Computed values

Within mBJ, Al₂InScN₄ in No. 65 (pressurized to 1.5 GPa) is found to have a calculated E_g (direct) of 3.515 eV.